Computed values

methylated amorphous SiO2 (a model of SiOCH), with 2.8 Si-CH3 and 1.4 OH per nm², reaction O-H* + Mo(MeCp)(CO)2(NO) → O-Mo(CO)2(NO)* + MeCpH (Mo(MeCp)(CO)2(NO) = dicarbonyl(methylcyclopentadienyl)(nitrosyl)molybdenum), 1.45 nm² cell
functional: optB88-vdW//r²SCAN+rVV10
remark: not checked against measurements; one patch of a glass that a learned potential made; the slab may have a lower form
reaction energy to the adsorbed products, relative to the separated reactants: -0.29 eV
energy of the separated products relative to the separated reactants: 0.89 eV
overall energy change from isolated reactants to isolated products (with annealing of the surface): 0.70 eV
byproduct desorption energy, E_des: 1.19 eV

low-density non-crystalline InGaZnO4 (mass density 4.75 g/cm³), defect-free, melt-quenched sample 7
functional: r²SCAN ΔSCF
remark: such values missed their lab check; a learned potential made the glass
change in the mean O 1s − In 3d binding energy difference relative to crystalline In2O3: 0.14 eV
avg. O 1s − Ga 2p BE separation shift (sample minus β-Ga2O3 crystal): -0.24 eV
change in the mean O 1s − Zn 2p binding energy difference relative to crystalline ZnO: -0.44 eV

monoclinic HfO2, Ir interstitial, lowest-energy structure taken separately for each charge
functional: r2SCAN
remark: the supercell may bias an open shell's anisotropy; not checked against measurements
dΔE_f/dε for (001) in-plane biaxial strain (positive in tension), q = +2, ε_F = 0 at the VBM: -167 meV/%
formation energy strain slope, uniaxial tension ∥ [100], q = +2, E_F − E_VBM = 0: -48 meV/%

Mo(321) with adsorbed CH3Cl
functional: RPBE//rev-vdW-DF2
remark: the same calculation in rev-vdW-DF2 missed its lab check on binding energies
ΔG of adsorption at 200 °C and a pressure of 10 Pa, harmonic adsorbate model: 0.84 eV
ΔG of adsorption at 300 °C and a pressure of 10 Pa, harmonic adsorbate model: 1.06 eV
ΔG of adsorption at 400 °C and a pressure of 10 Pa, harmonic adsorbate model: 1.28 eV

pristine Ru(0001), surface Ru atom (bonded to 9 Ru, and to Si of the adsorbate; level with the adsorbate-free surface's top heavy atom; one of 3 alike) beside intact adsorbed SiF2, surface coverage 0.99 nm⁻²
functional: r²SCAN ΔSCF on r²SCAN+rVV10 geometries
remark: its lab check passed, but had no case like this
Ru 3d5/2 binding energy (referenced to the Fermi level, calibrated to one measured line): 279.58 eV
Ru 3d5/2 relative binding energy (substrate line set to zero): -0.41 eV
Ru 3d5/2 BE shift from the substrate line (initial-state part only): -0.42 eV
final-state relaxation term in BE(Ru 3d5/2) − BE(substrate Ru 3d5/2): 0.01 eV

Si, N interstitial, defect charge of +1
functional: HSE06
remark: from a small supercell, whose images affect the defect strongly
minimum principal value of the onsite force-constant tensor Φ_ii of the nitrogen atom: 3.7 eV/Å²
on-site force constant of N along the intermediate principal axis: 27.3 eV/Å²
on-site IFC of N (stiffest axis): 31.4 eV/Å²